Computed values

## monoclinic P21/c Hf₀.₅Zr₀.₅O₂ doped with 3.12% Si on the cation sites, σ = 0, single SQS configuration, Zr₁₆Hf₁₅SiO₆₄
HSE06 on r²SCAN+rVV10 geometries results
remark: not checked against measurements
E_HOMO − E_HOMO(polar Pca2_1 phase), anion-aligned: 0.05 eV
CBM relative to the polar Pca21 phase's CBM, anion-aligned: -0.19 eV

## monoclinic (P21/c) Hf0.75Zr0.25O2, stress-free, one quasi-random Hf24Zr8O64 cell
HSE06 on r²SCAN+rVV10 geometries results
remark: not checked against measurements
E_HOMO − E_HOMO(polar Pca2_1 phase), anion-aligned: 0.03 eV
CBM relative to the polar Pca21 phase's CBM, anion-aligned: -0.28 eV